Crystal & Space group & System & Theory & Calculated E$_{g}$ with SOC (negative values indicate band overlap) [eV] \\
\hline
orthorhombic ScAsTe & #62 & temperature: 300, doping: 20 & r2SCAN & 0.26 \\
Ca3SbN & Pm-3m & temperature: 300, doping: 20 & r²SCAN's bands with HSE06's correction to the gap (with spin-orbit coupling) & 1.00 \\
monoclinic Ga$_{2}$Sr$_{3}$As$_{4}$ & #15 & temperature: 300, doping: 20 & r²SCAN's bands with HSE06's correction to the gap (with spin-orbit coupling) & 1.33 \\
sulvanite-type copper vanadium telluride & - & temperature: 300, doping: 20 & r²SCAN's bands with HSE06's correction to the gap (with spin-orbit coupling) & 1.07 \\